Simulation summary

LDA predicts that hexagonal Mo1 N3 W2 (space group P-6m2) (-3% axial strain in the [1-100] direction) has an electronic DOS in a window of about ±0.2 eV centered on the Fermi energy of 0.519 states/eV per atom, an elastic strain energy of 17.24 meV per atom and a stress along the uniaxial loading direction (positive for tension) of -18.73 GPa.
GGA-PBE predicts that monoclinic Cu2 Pt1 (space group C2/m) (biaxial ε∥ = +1%, (001) plane) has an electronic DOS in a window of about ±0.2 eV centered on the Fermi energy of 0.445 states/eV per atom, an elastic strain energy of 1.832 meV per atom and an average in-plane stress (σxx + σyy)/2 (tensile > 0) of 2.441 GPa.
GGA-PBE predicts that NiAs-type titanium monoantimonide (at the lattice parameters of PtSb) (remark: doubtful) has an electronic DOS in a window of about ±0.2 eV centered on the Fermi energy of 0.682 states/eV per atom.
PBE+SOC gives body-centered cubic molybdenum an electronic DOS in a window of about ±0.2 eV centered on the Fermi energy of 0.630 states/eV per atom and a mean magnitude of the group velocity on the Fermi surface of 7.776 10⁵ m/s.
PBEsol+D3(BJ) gives orthorhombic Ba1 Te6 Zr1 (space group Amm2) (+3% biaxial (001) strain at constant perpendicular cell length) an electronic DOS in a window of about ±0.2 eV centered on the Fermi energy of 0.487 states/eV per atom.
GGA-PBE predicts that orthorhombic titanium monosilicide (space group Cmmm) (biaxial ε∥ = +3%, (001) plane) has an electronic DOS in a window of about ±0.2 eV centered on the Fermi energy of 0.628 states/eV per atom, an elastic strain energy of 14.89 meV per atom and an average in-plane stress (σxx + σyy)/2 (tensile > 0) of 5.213 GPa.
RPBE gives tetragonal C1 O1 V2 (space group P4/mmm) (remark: not the ground state; doubtful) an electronic DOS in a window of about ±0.2 eV centered on the Fermi energy of 0.814 states/eV per atom, a mean magnitude of the group velocity on the Fermi surface of 2.933 10⁵ m/s, a spin polarisation of the electronic states near the Fermi level of 19.51 % and a largest on-site spin moment of 1.337 μ_B.
r²SCAN gives cubic Fe1 Ru2 V1 (space group Fm-3m) an electronic DOS in a window of about ±0.2 eV centered on the Fermi energy of 0.372 states/eV per atom, a mean magnitude of the group velocity on the Fermi surface of 4.287 10⁵ m/s, a spin polarisation of the electronic states near the Fermi level of -28.16 % and a largest on-site spin moment of 3.301 μ_B.
LDA gives a two-dimensional (2D) nanosheet of P2 S6 Ti1 V1 an electronic DOS in a window of about ±0.2 eV centered on the Fermi energy of 0.326 states/eV per atom, a spin polarisation of the electronic states near the Fermi level of -94.91 % and a largest on-site spin moment of 1.351 μ_B.
GGA-PBEsol predicts that tetragonal Nb1 Ru2 Ti1 (space group P4/mmm) (-0.75% axial strain in the [110] direction) has an electronic DOS in a window of about ±0.2 eV centered on the Fermi energy of 0.760 states/eV per atom, a mean magnitude of the group velocity on the Fermi surface of 3.578 10⁵ m/s, an elastic strain energy of 0.741 meV per atom and a stress along the uniaxial loading direction (positive for tension) of -1.769 GPa.
GGA-PBEsol gives trigonal C7 Sn1 (space group P3m1) an electronic DOS in a window of about ±0.2 eV centered on the Fermi energy of 0.138 states/eV per atom.
WC gives tetragonal In1 Ni2 Zr2 (space group P4/mbm) an electronic DOS in a window of about ±0.2 eV centered on the Fermi energy of 0.656 states/eV per atom.